Calculated properties

Crystal	Symmetry	Case	Method	Remark	Integrated p spin density inside the atomic PAW sphere [electrons]
monoclinic HfO₂	-	Fe(Hf) center, charge +1, spin 5/2, about C1 symmetry, nucleus: O with 1 Fe at 1.98 Å and 3 Hf at 2.18 to 2.46 Å, 1.98 Å from the atom with the most spin	hybrid DFT (HSE06)	-	0.009
ZnGaInO₄	No. 10	N(O)-Li(Zn) associate, Ga and Zn ordered in rows, charge +1, spin 1/2, on the O site with 2 Ga and 2 Zn at a mean 2.03 Å, about C1 symmetry, nucleus: N with 1 O at 1.35 Å and 2 Ga at 1.90 to 2.10 Å, part of the defect and with the most spin	hybrid DFT (HSE06)	this charge is never the stable one	0.348
α-quartz SiO₂	No. 154	As(Si)-Al(Si) associate, charge -1, spin 1/2, about C1 symmetry, nucleus: O with 1 Si at 1.61 Å and 1 As at 1.85 Å, 1.85 Å from the atom with the most spin	hybrid DFT (HSE06)	this charge is never the stable one	0.178
GaN	-	Cu(Ga) center, charge 0, spin 1, about Cs symmetry, nucleus: N with 3 Ga at 1.91 to 1.95 Å and 1 Cu at 1.96 Å, 1.96 Å from the atom with the most spin, mean of 2 alike	hybrid DFT (HSE06)	-	0.109
θ-Al2O3	C2/m	F on O's site, charge 0, spin 1/2, on the O site with 3 Al at a mean 1.79 Å, about Cs symmetry, nucleus: O with 4 Al at 1.80 to 1.99 Å, 1.8 Å from the atom with the most spin, mean of 2 alike	hybrid DFT (HSE06)	this charge is never the stable one	0.026
beta-Si3N4	P63/m	Al on Si's site next to C on Si's site, charge 0, spin 1/2, about C1 symmetry, nucleus: N with 2 Si at 1.71 Å and 1 Al at 1.84 Å, 2.71 Å from the atom with the most spin	hybrid DFT (HSE06)	-	0.089
sinoite (Si₂N₂O)	-	Hᵢ-V(Si) associate, charge -2, spin 1/2, about C1 symmetry, nucleus: N with 3 Si at 1.72 to 1.75 Å, 2.65 Å from the atom with the most spin	hybrid DFT (HSE06)	-	0.057
monoclinic ZrO₂	-	La(Zr) center, charge +2, spin 3/2, about C1 symmetry, nucleus: O with 2 Zr at 2.06 to 2.24 Å, 1 O at 2.31 Å and 1 La at 2.37 Å, 6.0 Å from the atom with the most spin, mean of 2 alike	hybrid DFT (HSE06)	a lower, rearranged state exists	0.434